Calculated properties

Task: estimate the BEEF-vdW result for Sr3Al2As3P in C2.
Answer: average volume per atom 27.1 Å3/atom

Q: What does N12 give for WMoO6 in R3m (at 6 GPa)?
A: The calculated E_g is 1.84 eV.

Q: What does HSEsol give for elpasolite Cs2KCuF6?
A: The calculated E_g is 4.16 eV.

Q: What does DD-r²SCANH give for NaBa2AgBr6 in R3 (pressurized to 0.5 GPa)?
A: The calculated minimum direct band gap is 5.882 eV.

Q: What does PET-OMat-S (machine-learned potential) give for Sc6Ga2N in Fm-3m?
A: The speed of sound (longitudinal, polycrystalline) is 6.188 km/s, the transverse wave speed c_T in a polycrystalline solid is 3.732 km/s and the Debye temperature Θ_D from the average sound velocity is 459.9 K.

Task: estimate the HSE06 hybrid DFT result for In3AsSb2 in P3m1.
Answer: DOS within ~0.2 eV of E_F 0.019 states/eV per atom

Task: estimate the r2SCAN meta-GGA result for YMnIrGe2 in F222.
Answer: DOS within ~0.4 eV of E_F 0.411 states/eV per atom, spin polarisation near the Fermi level 47.77 %, highest Γ-point phonon frequency of the simulation cell 281.1 cm-1 and maximum atom-resolved spin moment 3.573 μ_B

Task: estimate the DFT-LDA result for PdGa2 in Fm-3m.
Answer: DOS within ~0.2 eV of E_F 0.361 states/eV per atom, ⟨v_F⟩ 11.09 10⁵ m/s, shear modulus (VRH average) 19.49 GPa, E_VRH 55.45 GPa, single-crystal elastic constant C11 136.5 GPa and single-crystal elastic constant C12 110.6 GPa

Q: What does optB88-vdW give for RuPdAs in F-43m?
A: The average volume per atom is 16.6 Å3/atom.

Task: estimate the PBEsol+D3(BJ) result for ZnGa2SSe3 in P1.
Answer: average volume per atom 21.8 Å3/atom

Q: What does PET-MAD-S 1.6 (machine-learned potential) give for PtRh2 in I4/mmm?
A: The single-crystal elastic constant C44 is 147.0 GPa, the Voigt-Reuss-Hill Poisson ratio ν_VRH is 0.282, the speed of sound (longitudinal, polycrystalline) is 5.110 km/s, the transverse wave speed c_T in a polycrystalline solid is 2.816 km/s and the Debye temperature Θ_D from the average sound velocity is 385.1 K.

Task: estimate the SevenNet-l3i5 (machine-learned potential) result for CoMo3 in Immm (+0.5% uniaxial strain parallel to [001]).
Answer: average volume per atom 14.7 Å3/atom